{"compound": "BaF₄Pd", "space_group": "#140", "method": "an NMR calculation (GIPAW in r2SCAN-L)", "¹⁹F shielding tensor span [ppm]": 549}
{"compound": "Ba3Rh2F12", "space_group": "Pn-3m", "system": "element: F", "method": "an NMR calculation (GIPAW in r2SCAN-L)", "¹⁹F shielding tensor span [ppm]": 485}